Within r2SCAN, WRh2Al (space group P4/mmm) is found to have a formation energy of -0.6 eV/atom.
Within LDA+SOC, ordered Sn0.25Si0.75 (space group No. 59) (remark: doubtful: it includes the strain energy of another functional's geometry) is found to have a formation energy of 0.1 eV/atom.
Within SevenNet-0 (machine-learned potential), Li3NbS3Te (space group R3m) is found to have a formation energy of -1.0 eV/atom.
CoIrNb (space group No. 194) was studied in r2SCAN, where its formation energy equals -0.4 eV/atom.
Within optB88-vdW, ordered Sn0.4Si0.5Ge0.1 (space group No. 44) is found to have a formation energy of 0.2 eV/atom.
Within r2SCAN, Pt3SiGe4 (space group No. 160) is found to have a formation energy of -0.1 eV/atom.
Within RPA@r2SCAN, MoV (space group No. 221) is found to have a formation energy of -0.1 eV/atom.
Within MACE-MPA-0+D3(BJ) (machine-learned potential), ordered Sn0.25Si0.75O2 (space group No. 143) is found to have a formation energy of -2.6 eV/atom.
Within r2SCAN, ordered Mg0.25Hg0.75Te (space group No. 215) is found to have a formation energy of -0.4 eV/atom.
Within mBEEF, KAuTe (space group F-43m) is found to have a formation energy of -0.5 eV/atom.
Within AM05, Ag4SiGeS6 (space group No. 8) (remark: doubtful: it includes the strain energy of another functional's geometry) is found to have a formation energy of -0.2 eV/atom.
VWS2Se2 (space group No. 156) was studied in rVV10, where its formation energy equals -0.7 eV/atom.
In experiments on MgSiO3 (α1), the formation enthalpy is -1548.9 kJ/mol (298 K). MgSiO3 (magnesium metasilicate) (space group No. 72) was studied in PBEsol, where its formation energy equals -2.8 eV/atom.
PbGe5Si2 (space group No. 25) was studied in PBEsol, where its formation energy equals 0.1 eV/atom.
Within PET-OMat-S (machine-learned potential), ordered AlAs0.5P0.5 (space group No. 160) is found to have a formation energy of -0.5 eV/atom.
Al3Hf4 (space group No. 191) was studied in PET-OMat-S (machine-learned potential), where its formation energy equals -0.4 eV/atom.
Within SevenNet-0 (machine-learned potential), Al5Nb3 (space group No. 65) (remark: doubtful: it relaxed to a cell whose proportions differ from the given one's by over 8%) is found to have a formation energy of -0.4 eV/atom.
ordered PbGe0.25Sn0.75 (space group No. 38) was studied in HSE06, where its formation energy equals 0.2 eV/atom.
Within HSE06, Al2Pd (space group No. 225) (remark: doubtful: it includes the strain energy of another functional's geometry) is found to have a formation energy of -0.7 eV/atom.
ZrHfBa2P4 (space group No. 10) was studied in HSE06, where its formation energy equals -1.3 eV/atom.
CGe3Si8 (space group P3m1) was studied in PBEsol, where its formation energy equals 0.2 eV/atom.
AlInAuAgS2Se2 (space group No. 5) was studied in r2SCAN, where its formation energy equals -0.6 eV/atom.
AlGa3P2As2 (space group No. 156) was studied in r2SCAN, where its formation energy equals -0.5 eV/atom.
MoV2 (space group No. 164) was studied in PET-MAD-S 1.6 (machine-learned potential), where its formation energy equals -0.1 eV/atom.